Simulation summary

Tl3PrY2Se6 (C2/m) by DFT-HSE06 (remark: 4f levels left out) -> computed band-gap energy 1.72 eV
ZrCoZnIn (F-43m) by DFT-HSE06 -> computed band-gap energy 0.00 eV
TlPO2F2 (Cmcm) by DFT-HSE06 -> computed band-gap energy 5.26 eV
Tl₂O₂BrCl (#25) by DFT-HSE06 -> computed band-gap energy 1.68 eV